Computed values

compound	case	method	remark	result
a free-standing (111) film of 5 cation layers cut from cubic P-43m ZrO2	at -1.5% biaxial strain, bare, held to its symmetry	r2SCAN+rVV10	this method missed its lab check; keeps its phase only while its symmetry is held	(d_1,2 − d_bulk)/d_bulk for cation planes numbered from the +P face -1.8 %; (d_2,3 − d_bulk)/d_bulk for cation planes numbered from the +P face -0.1 %; (d_3,4 − d_bulk)/d_bulk for cation planes numbered from the +P face 0.0 %; (d_4,5 − d_bulk)/d_bulk for cation planes numbered from the +P face -1.8 %
unsupported 8-cation-layer Hf0.5Zr0.5O2 (-101) slab cleaved from the monoclinic P21/c phase	interleaved Hf and Zr planes, top and bottom surfaces each with 4 H2O adsorbed per 35 Å² cell	r2SCAN+rVV10	not checked against measurements	cation interlayer relaxation Δd_1,2 vs. bulk (counted from the surface inward, top and bottom averaged) 2.4 %; cation interlayer relaxation Δd_2,3 vs. bulk (counted from the surface inward, top and bottom averaged) 1.1 %; cation interlayer relaxation Δd_3,4 vs. bulk (counted from the surface inward, top and bottom averaged) 0.2 %; cation interlayer relaxation Δd_4,5 vs. bulk (counted from the surface inward, top and bottom averaged) 0.7 %
unsupported 6-cation-layer HfO2 (001) slab cleaved from the monoclinic P21/c phase	H2O uptake: 1 per 26 Å² per face	r2SCAN+rVV10	not checked against measurements	cation interlayer relaxation Δd_1,2 vs. bulk (counted from the surface inward, top and bottom averaged) 0.7 %; cation interlayer relaxation Δd_2,3 vs. bulk (counted from the surface inward, top and bottom averaged) 0.4 %; cation interlayer relaxation Δd_3,4 vs. bulk (counted from the surface inward, top and bottom averaged) 0.5 %